1. W$_2$TaZrSi$_8$ [C222, orthorhombic]: GGA-PBE (remark: doubtful: it includes the strain energy of another functional's geometry) excess enthalpy over a mechanical mixture of F222 ZrWSi$_4$ and F222 TaWSi$_4$ 0.051 meV atom⁻¹